Task: estimate the RPBE//rev-vdW-DF2 result for the reaction MoO2Cl2* → MoO2Cl* + Cl* on Mo(110) precovered with 10.7 O per nm² (1.12 nm² cell) (remark: the layer rearranges into a higher form than its reference, and a lower one may exist; an adsorbed state may be short-lived; it may split as it lands; the layer has a lower arrangement that the search missed; the barrier may be far too high, as the path may not begin at the reactant's lowest pose; no saddle was found on the path).
Answer: energy of the proposed path's top above the adsorbed reactant 1.13 eV